DFT results

Within phonons alone in PBEsol, with the spins held in order, at 300 K, Heusler Rh2MnGe in Fm-3m is found to have a phonon-limited electron mean free path at 300 K of 7.9 nm and a phonon-limited electrical resistivity at 300 K of 23.58 μΩ cm.
fct FePt was studied in phonons alone in PBEsol, with the spins held in order, at 300 K, where its phonon-limited electron mean free path at 300 K equals 34.9 nm and its phonon-limited electrical resistivity at 300 K equals 3.91 μΩ cm.